Task: estimate the HISS result for the V_P-O complex near the interface of Al2O3 on In-terminated InP(001) (2.0 Å into the InP from interface 1, the upper cation-terminated (001) face of InP against Al2O3) (remark: one site in one model; includes a wider rearrangement of the stack; the same calculation in HSE06 missed its lab check).
Answer: +1/-1 trap level above the InP valence band edge 1.28 eV